{"formula": "the gas-phase protolysis WOF4 + HI → WOF3I + HF", "xc": "PBE0-D3(BJ)//ωB97X-D3(BJ)", "remark": "the same calculation in ωB97M-V missed its lab check on transition metals' reaction enthalpies", "enthalpy of reaction at 298 K [kJ mol⁻¹]": 30.9}
{"formula": "gas-phase reaction Si(CH3)3(OCH3) + Si(OCH3)(OSiH3)3 → Si(CH3)3(OSi(OSiH3)3) + CH3OCH3", "case": "second reactant: a molecular model of a methoxy group; surface modeled: silica", "xc": "r²SCAN-D4//ωB97X-D3(BJ)", "remark": "not checked against measurements", "enthalpy of reaction at 298 K [kJ mol⁻¹]": -43.2}
{"formula": "gas-phase silylation Rh(hfac)(CO)2 + Si2H6 → Rh(SiH3)(CO)2 + SiH3OC(CF3)(CHC(CF3)(O))", "case": "hfac: hexafluoroacetylacetonate", "xc": "PW6B95-D3(BJ)//ωB97X-D3(BJ)", "remark": "not checked against measurements", "enthalpy of reaction at 298 K [kJ mol⁻¹]": 55.5}
{"formula": "gas-phase reaction Zn(C2H5)(dmap) → Zn(dmap) + C2H5", "case": "dmap: 1-dimethylamino-2-propoxide", "xc": "rev-vdW-DF2//PBE0-D3(BJ)", "remark": "not checked against measurements", "reaction enthalpy at 298 K [kJ mol⁻¹]": 272.7}
{"formula": "the gas-phase reaction SnMe3(NHEt) → SnMe3(NH2) + C2H4", "xc": "CCSD(T)//PBE0-D3(BJ)", "remark": "not checked against measurements", "reaction enthalpy at 298 K [kJ mol⁻¹]": 59.6}
{"formula": "the gas-phase addition MoO2Br2 + H2 → MoH(O)(OH)Br2", "xc": "CCSD(T)//ωB97X-D3(BJ)", "remark": "not checked against measurements", "enthalpy of reaction at 298 K [kJ mol⁻¹]": 61.7}
{"formula": "gas-phase reaction SiCl3OCH(CH3)2 → CH3CHCH2 + SiCl3OH", "xc": "optB88-vdW//PBE0-D3(BJ)", "remark": "not checked against measurements", "reaction enthalpy at 298 K [kJ mol⁻¹]": 67.8}
{"formula": "the gas-phase reaction CH3CH(CH3)CH3 → CH3CHCH3 + CH3", "xc": "RPBE//PBE0-D3(BJ)", "reaction enthalpy at 298 K [kJ mol⁻¹]": 317.9}